With r2SCAN+rVV10, we obtain for B3-type ZnO:In with cation-site occupancies of 12.5% In and 6.25% compensating vacancies (relaxed lattice parameters and positions (zero stress), one Zn₃₉In₆O₄₈ SQS, no configurational averaging) a cell volume normalized per cation site of 23.70 Å^3.
Calculations on regular Si-Si bond + S, near the SiO₂/Si₀.₇₅Ge₀.₂₅(001) interface (Si₀.₇₅Ge₀.₂₅ strained to Si) (depth in Si₀.₇₅Ge₀.₂₅ = 1.6 Å, relative to interface 1) with DFT (r2SCAN) (remark: one site in one model; not checked against measurements) yield a passivation reaction energy (negative if exothermic) exchanging atoms with orthorhombic S8 (Fermi level at mid-gap of Si0.75Ge0.25) of -0.69 eV and a passivation reaction energy (negative if exothermic) from H2S, releasing H2 (Fermi level at mid-gap of Si0.75Ge0.25) of -0.41 eV.
Calculations on CH₂CH₂OH on PF₃-precovered Ir(111) (2.9 PF₃/nm²) (1.03 nm² surface supercell) with rev-vdW-DF2 yield a Bader charge on the adsorbate (net) of -0.03 e, a work function change upon adsorption, ΔΦ of -0.50 eV and a highest harmonic vibrational frequency of the adsorbate of 3491 cm^-1.
Calculations on gaseous Al(tBu) (name: (tert-butyl)aluminium) with G0W0@ωB97X-D3(BJ)//ωB97X-D3(BJ) (remark: not checked against measurements) yield an E_B of occupied level 2 (numbered from the HOMO, degenerate levels grouped) of 10.8 eV, an E_B of occupied level 3 (numbered from the HOMO, degenerate levels grouped) of 11.7 eV, an E_B of occupied level 4 (numbered from the HOMO, degenerate levels grouped) of 13.1 eV, an E_B of occupied level 5 (numbered from the HOMO, degenerate levels grouped) of 13.7 eV, an E_B of occupied level 6 (numbered from the HOMO, degenerate levels grouped) of 15.0 eV and an E_B of occupied level 7 (numbered from the HOMO, degenerate levels grouped) of 15.6 eV.
With PBEsol on HSE06 geometries, we obtain for Nb on Si's site in beta-Si3N4 in P63/m (charge -1, spin 1, about Cs symmetry, nucleus: Si with 4 N at 1.67 to 1.73 Å, 3.18 Å from the atom with the most spin) a ∫(ρ↑ − ρ↓) dV over the atom's Voronoi cell of 0.012 electrons.
Calculations on a C atom (bonded to 2 H, C and Ga; C-C 1.53 Å, C-Ga 1.98 Å; one of 2 alike) of intact adsorbed GaEt3 on p(2×2) asymmetric-dimer reconstruction of clean Ge(100) (adsorbed at an areal density of 0.78/nm²) with HSE06 ΔSCF on r2SCAN+rVV10 geometries (remark: its lab check passed, but had no case like this; at best metastable, as a reacted form is lower) yield a C 1s core-level binding energy (CLBE, from the surface's pre-adsorption vacuum level, aligned to one measured peak) of 288.03 eV.
Calculations on the reaction O-AlMeCl* + H2O → O-AlCl(OH)* + CH4 (co-reactant's ligand exchange; following O-H* + AlMe2Cl → O-AlMeCl* + CH4; the grafted Al is bonded to two O and one OH of the surface) on hydroxylated m-HfO₂(001) with 7.6 bridging OH per nm² (1.06 nm² surface cell) with r2SCAN+rVV10 (remark: not checked against measurements) yield an adsorption energy prior to reaction (negative values indicate binding) of -1.16 eV, a reaction energy from separated reactants to separated products of -1.62 eV, a reaction energy from separated reactants to separated products at the most favorable site found of -2.05 eV, an energy of the adsorbed products relative to the separated reactants, prior to desorption of -1.89 eV and a gaseous product desorption energy of 0.27 eV.
With PBEsol on r2SCAN+rVV10 geometries, we obtain for a free-standing ZrO₂ slab (parent phase: polar orthorhombic Pca21, orientation: (011), cation layers: 8) (P ∥ c, 3 H₂O(ads) per face and 1 H⁺ transferred (+ face → − face) per 38 Å² cell) (remark: not checked against measurements) an energy with respect to the bulk monoclinic (P21/c) phase and isolated H₂O at 0 K of -20.1 meV per cation.